Task: estimate the HSE06 hybrid DFT result for Cd4Zn4S7Se in P3m1, no. 156 (on the lattice of Mg4Zn4S7Se).
Answer: theoretical smallest direct gap 1.958 eV